According to r2SCAN meta-GGA, PrPaNi2In in Cmmm has a density of 9.69 g/cm³, an energy above competing phases of 31 meV/atom and a states at Fermi level of 0.75 per eV per atom. At the r2SCAN meta-GGA level, CeBi6O12 in P-1, triclinic shows a density of 8.84 g/cm³ and a cohesive energy of 4.31 eV/atom. At the r2SCAN meta-GGA level, Ru4Ga2Al2Si3 in Pcca, orthorhombic shows a density of 7.39 g/cm³, an energy above competing phases of 80 meV/atom and a cohesive energy of 5.29 eV/atom. At the r2SCAN meta-GGA level, SmBi3O6 in R3, rhombohedral shows a density of 8.94 g/cm³ and an energy above competing phases of 54 meV/atom. At the r2SCAN meta-GGA level, PtZn3 in Pm-3m, cubic shows a density of 11.63 g/cm³, an energy above competing phases of 46 meV/atom, a cohesive energy of 2.92 eV/atom and a states at Fermi level of 0.26 per eV per atom. In experiments on PdAs2 (Pa-3), the density is 7.94 g/cm³ (pyrite, 298 K). According to r2SCAN meta-GGA, PdAs2 in Pa-3, cubic has a density of 7.76 g/cm³, an energy above competing phases of -97 meV/atom, a cohesive energy of 3.62 eV/atom and a states at Fermi level of 0.15 per eV per atom. Experimentally, PtS2 (P-3m1) has a density of 7.85 g/cm³ (hexagonal, 298 K) and a cohesive energy of 4.25 eV per atom (heats of formation). According to r²SCAN+rVV10, 1T-PtS2 in P-3m1, trigonal has a density of 7.68 g/cm³, an energy above competing phases of -98 meV/atom and a cohesive energy of 4.54 eV/atom. At the r²SCAN+rVV10 level, Mg3VS4 in P63/mmc, hexagonal shows a density of 3.07 g/cm³, an energy above competing phases of 20 meV/atom and a cohesive energy of 4.42 eV/atom. At the r2SCAN meta-GGA level, LiHoMgWN4 in I-4, tetragonal shows a density of 6.62 g/cm³ and an energy above competing phases of 76 meV/atom. According to r2SCAN meta-GGA, CuAlSeS in I212121, orthorhombic has a density of 4.20 g/cm³, an energy above competing phases of 9 meV/atom and a cohesive energy of 4.10 eV/atom. At the r2SCAN meta-GGA level, Ag2AlO2 in R-3m shows a density of 7.79 g/cm³, an energy above competing phases of 53 meV/atom, a cohesive energy of 4.70 eV/atom and a states at Fermi level of 0.07 per eV per atom. According to DFT (PBEsol), Ta4O in I4/mmm has a density of 16.28 g/cm³, an energy above competing phases of 83 meV/atom and a states at Fermi level of 0.59 per eV per atom.